Compound & Space group & Functional & Average distance from Sb to its 4 nearest neighbors [Å] \\
\hline
Al$_7$P$_3$Sb$_3$As & P1 & GGA-PBE & 2.663 \\